an O vacancy with added F near the interface of amorphous HfO2 on amorphous SiO2, 2.0 Å into the amorphous HfO2 from interface 1; HISS (remark: one site in one model; a nearby site is lower; a lower state of another sort isn't counted; not checked against measurements); binding energy of F relative to a free F atom (positive if bound), charge state +1 before and after binding 7.28 eV
an N dangling bond (backed by two Ga and one Al) with added F near the interface of SiO2 on the polar faces of Al0.25Ga0.75N, 1.1 Å into the Al0.25Ga0.75N from interface 2, the N face, (000-1), of Al0.25Ga0.75N against SiO2; r2SCAN (remark: one site in one model; the site was built around H, so may be tight; a lower structure may be missing; not checked against measurements); binding energy of F relative to a free F atom (positive if bound), charge state 0 before and after binding 2.25 eV; binding energy with respect to free atomic fluorine (positive if favorable) for a Fermi level at the Al₀.₂₅Ga₀.₇₅N valence band edge 2.25 eV
nitrogen vacancy with an added fluorine atom near the interface of SiO₂ deposited on the polar faces of GaN, 1.3 Å into the GaN from interface 1, the Ga face, (0001), of GaN against SiO2; HSE06 (remark: one site in one model; the defect moves or rebonds away from this site; includes a wider rearrangement of the stack; its rebonding leaves an atom further out short of a bond; not checked against measurements); binding energy of F relative to a free F atom (positive if bound), charge state +2 before and after binding 4.49 eV